{"formula": "EuGa2Al2", "sg": "I4/mmm", "xc": "DFT (PBEsol)", "majority-spin density of states at the Fermi level [per eV per atom]": 0.20, "λ (majority spin)": 0.18, "transport e-ph coupling strength of majority-spin electrons": 0.19}
{"formula": "InGaAlSb3", "sg": "Imm2", "case": "O-for-Sb substitution, Wyckoff site 2b, x = 0, y = 0.5, z = 0.59", "xc": "HSE06 hybrid DFT", "ε(+/-) − E_v [eV]": 0.31, "E_c − ε(+/-) [eV]": 0.64}
{"formula": "Mn(CO3)(O2)", "sg": "P1", "xc": "r2SCAN+U+rVV10", "linear pressure coefficient of E_g [meV/GPa]": -44.8, "theoretical band gap volume deformation potential [eV]": 0.92, "slope of ln(magnetic moment) vs. ln(volume)": 0.20, "bulk modulus [GPa]": 20.5}
{"formula": "In3GaSn3", "sg": "P-1", "xc": "r2SCAN meta-GGA", "energy above hull (E_hull) [meV per atom]": 83}
{"formula": "Sr3Mn2WO9", "sg": "C2/c", "xc": "r2SCAN+U", "total magnetic moment per atom [μB/atom]": 0.53}
{"formula": "Cs3GdV2O8", "sg": "P-3m1", "xc": "r2SCAN + SOC", "magnetocrystalline anisotropy constant [MJ/m³]": -0.018, "E_MCA [meV per magnetic atom]": -0.031}
{"formula": "SrHgSnS4", "sg": "Ama2", "xc": "r2SCAN+rVV10", "zz component of the Hg electric-field-gradient tensor in its principal axis system [×10²¹ V/m²]": -29.0, "Hg-site field-gradient asymmetry parameter": 0.71}
{"formula": "VFeNi2", "sg": "P4/mmm", "xc": "r2SCAN + SOC", "magnetocrystalline anisotropy constant [MJ/m³]": -0.33, "E_MCA [meV per magnetic atom]": -0.047}
{"formula": "La2NiIr", "sg": "P21/m", "xc": "r2SCAN meta-GGA", "Ir quadrupolar coupling magnitude [MHz]": 314, "maximum iridium nuclear quadrupole resonance (NQR) frequency [MHz]": 171}
{"formula": "CuNb2Se4S2", "sg": "C2/m", "xc": "r2SCAN+rVV10", "zz component of the Cu electric-field-gradient tensor in its principal axis system [×10²¹ V/m²]": -0.60, "Cu-site field-gradient asymmetry parameter": 0.19, "Cu quadrupolar coupling magnitude [MHz]": 3.19, "maximum copper nuclear quadrupole resonance (NQR) frequency [MHz]": 1.61, "zz component of the Nb electric-field-gradient tensor in its principal axis system [×10²¹ V/m²]": 5.31, "Nb-site field-gradient asymmetry parameter": 0.54}
{"formula": "Sc8MgIr2", "sg": "C2/m", "xc": "r2SCAN meta-GGA", "Ir quadrupolar coupling magnitude [MHz]": 616, "maximum iridium nuclear quadrupole resonance (NQR) frequency [MHz]": 308}
{"formula": "C9H8O", "sg": "P21/c", "xc": "r2SCAN+rVV10 shifted to the HSE06 gap", "Abbe number": 10}
{"formula": "P-43m Cu3TaSe4(110) on I-42m Cu2CdSnTe4(101)", "xc": "r2SCAN+rVV10 with HSE06 band edges", "remark": "this method missed its lab check", "VBM of Cu3TaSe4 relative to Cu2CdSnTe4 [eV]": -0.63}
{"formula": "NbCo2Ir", "sg": "P4/mmm", "case": "193Ir nuclear gamma resonance (NGR) spectrum", "xc": "r2SCAN meta-GGA", "Mössbauer quadrupole splitting of iridium [mm/s]": -0.84, "zz component of the Ir electric-field-gradient tensor in its principal axis system [×10²¹ V/m²]": -5.43, "Ir-site field-gradient asymmetry parameter": 0.00}
{"formula": "SmMoO4Cl", "sg": "C2/m", "xc": "r2SCAN meta-GGA", "root-mean-square displacement of samarium atoms along a at 298 K [Å]": 0.084, "rms vibrational amplitude of Sm in the b direction at 298 K [Å]": 0.089, "root-mean-square displacement of samarium along the c axis at 298 K [Å]": 0.082, "root-mean-square displacement of molybdenum atoms along a at 298 K [Å]": 0.081, "rms vibrational amplitude of Mo in the b direction at 298 K [Å]": 0.098, "root-mean-square displacement of molybdenum along the c axis at 298 K [Å]": 0.076}
{"formula": "Ti3PtBe8", "sg": "R3m", "xc": "r2SCAN meta-GGA", "zz component of the Pt electric-field-gradient tensor in its principal axis system [×10²¹ V/m²]": -0.87, "Pt-site field-gradient asymmetry parameter": 0.00}
{"formula": "amorphous Si4N2O5", "case": "Cl-for-N substitution, mean across sites", "xc": "HSE06 hybrid DFT", "remark": "this method missed its lab check in oxides; a learned potential made the glass; HSE06 spreads holes too much in silica; only 3 of 6 sites gave a value", "+2 → +1 charge transition level above the valence band top, atoms fixed in the relaxed structure of charge state +2 [eV]": 4.30, "vertical defect level below E_c, charge state +2 to +1 [eV]": 1.16}
{"formula": "BaZnGe", "sg": "P63/mmc", "case": "holes", "xc": "HSE06 + SOC", "300 K Seebeck coefficient when doped to 1e+20 carriers per cubic centimeter [uV/K]": 1}
{"formula": "ferroelectric LiNbO3", "sg": "R3c", "case": "F on O's site, in the growth that favours it most", "xc": "r2SCAN with HSE06 band edges", "remark": "further charges may be stable", "formation energy (E_F = E_g/2) [eV]": -1.07}
{"formula": "NaAuBr4", "sg": "P21/c", "xc": "r2SCAN+rVV10", "zz component of the Au electric-field-gradient tensor in its principal axis system [×10²¹ V/m²]": -0.75, "Au-site field-gradient asymmetry parameter": 0.85}
{"formula": "γ-manganese(III) oxide hydroxide", "sg": "P21/c", "xc": "r2SCAN + SOC", "m_L(Mn) with the spin axis along [1 0 −0.88] [μB]": -0.006}
{"formula": "Ti2NbPd9", "sg": "P4/mmm", "xc": "r2SCAN + SOC", "magnetocrystalline anisotropy constant [MJ/m³]": 0.038, "E_MCA [meV per magnetic atom]": 0.014}
{"formula": "Bi3Te2S", "sg": "P-3m1", "case": "electrons", "xc": "HSE06 + SOC", "300 K Seebeck coefficient when doped to 1e+18 carriers per cubic centimeter [uV/K]": 66, "300 K Seebeck coefficient when doped to 1e+19 carriers per cubic centimeter [uV/K]": 36, "300 K Seebeck coefficient when doped to 1e+21 carriers per cubic centimeter [uV/K]": -24}
{"formula": "ScAuSi", "sg": "Pnma", "xc": "r2SCAN meta-GGA", "zz component of the Au electric-field-gradient tensor in its principal axis system [×10²¹ V/m²]": -13.3, "Au-site field-gradient asymmetry parameter": 0.54}